Calculated properties

| formula | symmetry | case | functional | surface formation energy [J m-2] |
|---|---|---|---|---|
| tantalum molybdenum nitride Ta2MoN3 | P-6m2, No. 187 | (11-20) surface plane, slab thickness = 5.8 Å | DFT-r2SCAN | 2.75 |